Calculated properties

1. ZrTlAl2 (P4/mmm): DFT (r2SCAN) C33 140.6 GPa, C44 37.51 GPa, Poisson's ratio νH in the Hill approximation 0.346
2. ZrFeSi (P4/nmm): hybrid DFT (HSE06) C33 243.7 GPa, C44 73.65 GPa, Poisson's ratio νH in the Hill approximation 0.231, isotropic aggregate VP 6.655 km s⁻¹, transverse acoustic velocity vT in polycrystalline form 3.934 km s⁻¹, Debye characteristic temperature from elastic data 523.7 K